DFT results

| Crystal | Space group | System | Functional | Remark | Result |
|---|---|---|---|---|---|
| amorphous indium zinc oxide with an atomic In:Zn ratio of 1:2 | - | O atom (bonded to 1 In and 2 Zn; 1.80 Å from the defect) at interstitial H (charge +1; as a hydroxyl; nearest metals Zn at 2.3 Å, In at 2.6 Å, In at 2.8 Å, In at 2.9 Å and Zn at 3.2 Å) | HSE06 on r2SCAN geometries | such values missed their lab check; a learned potential made the glass | nuclear quadrupole coupling constant C_Q of ¹⁷O 4.27 MHz |
| β-Ga2O3 | C2/m | Al on Ga's site, tetrahedral Ga site, neutral, 1e20 defects/cm³ | r2SCAN + T-matrix and Boltzmann transport | this method missed its lab check; the longest shear waves are probably too slow | average defect scattering rate of 1 THz phonons from mass contrast alone 0.029 ns⁻¹ |
| clean Cu(111) | - | ordered monolayer of the thiol C7H8S (R-SH → RS* + ½ H2, R = benzyl), packing density 3.64 molecules/nm², 1 per supercell | rev-vdW-DF2 | without the metal adatoms that real thiolates bind | mean molecule–substrate bond count 3 per molecule; average S–Cu bond length (molecule–surface) 2.43 Å |
| reaction Rh(CH2CHCH2)3(g) + AlCl3(g) + 3 H2(g) → RhAl(s) + 3 CH3CHCH2(g) + 3 HCl(g) | - | - | ωB97M(2) with measured sublimation enthalpies and rev-vdW-DF2's formation energy of the solid | the same calculation in ωB97M-V missed its lab check | reaction enthalpy ΔH at T = 298 K -0.77 eV |
| Si | - | (C_{i} + Ga_{Si}) complex, charge 0, spin 1/2, about C2v symmetry, nucleus: Si with 4 Si at 2.36 to 2.37 Å, 4.95 Å from the atom with the most spin, mean of 4 alike | HSE06 hybrid DFT | - | Voronoi spin population of the atom 0.001 electrons; atomic s spin population ρ_s (PAW sphere) 0.001 electrons |
| first transition state in the aqueous cleavage of the Si-F bond of Si(OH)3-F by water (helped by NH4⁺) | - | 3 further explicit waters, etchant at 1 mol/L, associative path; at this point: Si-O forms | ωB97M-V/SMD//B3LYP-D4 | - | Wiberg bond index (WBI) for the Si-F bond to the departing group 0.57; charge of the central Si in Knizia's intrinsic atomic orbital scheme 1.97 e; IAO charge q(F) of the leaving atom -0.61 e; Wiberg index of the developing Si···O bond 0.18 |
| bare h-La2O3(0001) | - | N atom (in C6H18HfN3; bonded to 2 C and Hf, and to La of the surface) of the adsorbed product of the step Hf(NMe2)4 → Hf(NMe2)3* + NMe2*, 0.83 nm⁻² coverage | r2SCAN ΔSCF on r2SCAN+rVV10 geometries | its lab check passed, but had no case like this; the product may have lower forms; a little less sure, as it converged slowly | N 1s BE (vs. E_vac of the adsorbate-free surface, one-point calibration to experiment) 402.08 eV |
| O vacancy with added F near the interface of orthorhombic Hf0.5Zr0.5O2(100) on amorphous SiO2 | - | located 0.7 Å inside the orthorhombic Hf0.5Zr0.5O2 layer from interface 1 | HISS | one site in one model; the same calculation in HSE06 missed its lab check | defect charge transition energy (+1/0) above the valence band edge of orthorhombic Hf0.5Zr0.5O2 6.03 eV |
| Mo | - | Mn–vacancy pair moving on the Mo sublattice, path: the lowest for long-range travel | RPBE | a doubtful electronic state | diffusion energy barrier 1.18 eV |
| (CH3)2NNH2* → CH3N(CH2)NH2* + H* on Ru(0001) | - | - | RPBE//rev-vdW-DF2 | - | intrinsic activation energy of the surface step, from the adsorbed reactant 0.70 eV; transition-state energy referenced to the vapour-phase reactant 0.21 eV |
| fluorinated α-Al2O3(0001) (15.3 bridging F nm⁻²) after exchange of 1.5 O nm⁻² for 2 F apiece | - | in-plane supercell area: 1.37 nm2 | r2SCAN+rVV10 | a rebuilt layer, which a real surface needn't reach | mean Bader charge before modification of surface Al bonded to 1 F of the added atoms 2.60 e; final-state mean Bader charge of surface aluminum bonded to 1 added F 2.61 e; mean back-bond length before the modification step for surface aluminum that takes up 1 added F (only bonds to fluorine and oxygen that remain intact) 1.887 Å; average length of intact back bonds to F and O after modification, for surface Al bonded to 1 added F 1.872 Å |
| aqueous conversion of [Ga(NH3)2(OH)(H2O)3]²⁺ (octahedral, singlet) to [Ga(NH3)2(OH)(H2O)2]²⁺ (trigonal bipyramidal, singlet) | - | reaction balanced with liquid water | ωB97M-V/SMD//B3LYP-D4 with no outer waters | not checked against measurements | change in standard Gibbs free energy at 25 °C 2.0 kJ/mol |
| amorphous In-Ga-Zn-O (In:Ga:Zn = 1:3:6) | - | Zn atom (bonded to 3 O and 1 H; to 4 O without the defect; 1.70 Å from the defect) at interstitial H (charge -1; as H on metal; nearest metals Zn at 1.7 Å, Zn at 1.7 Å, Ga at 2.6 Å, Zn at 2.7 Å and Ga at 3.0 Å) | HSE06 on r2SCAN geometries | such values missed their lab check; a learned potential made the glass; usually not the lowest form at this charge; the sign means little, as η is near 1 | ⁶⁷Zn quadrupolar coupling constant C_Q -19.2 MHz |
| AlF3 in its bulk form | R-3c | etch reaction AlF3(s) + 2 CO(g) → AlF3(CO)2(g) | rev-vdW-DF2//r2SCAN+rVV10 | only r2SCAN+rVV10 has a lab check's verdict | total reaction energy per atom removed 1.85 eV |
| free-standing (001) slab of polar orthorhombic (Pca21) Hf0.5Zr0.5O2 with 6 cation layers | - | polar along c, alternating Hf/Zr cation planes, 26 Å² surface cell with 1 O per face exchanged for 2 Cl each, faces named after the polarization direction as cut | one-shot HSE06 on r2SCAN+rVV10 orbitals and geometries | not checked against measurements; the film left that phase as it relaxed, and what it became depends on the search; rough, as the bare film leaves this phase | total-energy change per oxygen atom of the bare film replaced by 2 Cl, with uptake of HCl and release of H2O (exothermic if negative) -0.724 eV |
| aqueous conversion of [Ru(C3H2O4)(H2O)4]⁺ (octahedral, doublet, ligand bound by 2 carboxyl O) to [Ru(C3H3O4)(OH)(H2O)4]⁺ (octahedral, doublet, ligand bound by 1 carboxyl O, protonated at carboxyl O) | - | balanced by liquid water; ligand, in any protonation state: malonate | ωB97M-V/SMD//B3LYP-D4 with 12 explicit outer waters and a learned potential's vibrations | not checked against measurements; unsure by about 10 kJ/mol | change in standard Gibbs free energy at 25 °C 40.0 kJ/mol |